Calculated properties

When K2NaYF6 (P21/c) is calculated with r2SCAN, the theoretical least direct gap is 7.78 eV.

When TlScTe2 (I4/mcm) is calculated with HSE06, the theoretical least direct gap is 1.79 eV.

We ran HSE06 on trigonal Cl1 Cs2 La1 Te2 (#164) and found that its theoretical least direct gap is 2.99 eV.

We ran PBE on rhombohedral F3 Pb1 (#148) and found that its theoretical least direct gap is 3.45 eV.

We ran r²SCANh on K2CuTaSe4 (Fddd) and found that its theoretical least direct gap is 2.63 eV and its density is 4.48 g/cm³.

When Cs2Si2S5 (I-42m) is calculated with HSE06, the theoretical least direct gap is 4.45 eV.

We ran HSEsol on cubic Cs1 I6 Pb2 Rb1 (#225) and found that its theoretical least direct gap is 1.67 eV and its density is 4.73 g/cm³.

When orthorhombic S4 Si1 Zn2 (#31) is calculated with HSE06, the theoretical least direct gap is 4.36 eV.